{"formula": "Ag4Br3Cl", "sg": "P-43m", "xc": "DFT-PBE", "remark": "doubtful: it includes the strain energy of another functional's geometry", "ΔE_mix vs. F-43m AgBr and F-43m AgCl [meV per atom]": 1.352}